First-principles data

* CNTaTi3 [Cm]: PBEsol (remark: without LO-TO splitting) maximum zone-center phonon frequency (no LO-TO splitting) 708 cm-1
* HgCd3STe3 [R3m]: r2SCAN+rVV10 heat of formation -0.5 eV per atom